Simulation summary

LiInCr4S8 (space group F-43m) was studied in r²SCAN, where its site magnetic moment (max.) equals 2.78 Bohr magnetons, its magnetic polarization J equals 0.53 T and its E(lowest non-FM order) − E(FM) equals 6 meV per magnetic atom.

Within PBEsol, CuAsO4 (space group C2/c) is found to have a formation energy from the elements of -0.9 eV/atom.